First-principles data

Ca16AuTi15O48 in #1, element: H; r2SCANh; mean binding energy of H in the voids: 0.86 eV; swelling on filling with H: 1.0 %; H atoms taken up per formula unit: 1; theoretical band gap once filled with H: 2.98 eV
AsP3S6 in #7, element: H; HSE06+D3; mean binding energy of H in the voids: -0.38 eV; swelling on filling with H: 7.2 %; theoretical band gap once filled with H: 2.38 eV